Computed values

Task: estimate the ωB97M-V with measured sublimation enthalpies result for the reaction WO2Cl2(g) + 2/3 NH3(g) → W(s) + 1/3 N2(g) + O2(g) + 2 HCl(g) (remark: this method missed its lab check).
Answer: reaction enthalpy at 298 K 5.10 eV

Task: estimate the ωB97M-V with measured sublimation enthalpies result for the reaction Ni(iPr-dad)2(g) + 24 N2O(g) → Ni(s) + 12 CO2(g) + 4 HCN(g) + 14 H2(g) + 24 N2(g) (iPr-dad: 1,4-diisopropyl-1,4-diazabutadiene) (remark: this method missed its lab check).
Answer: reaction enthalpy at 298 K -64.25 eV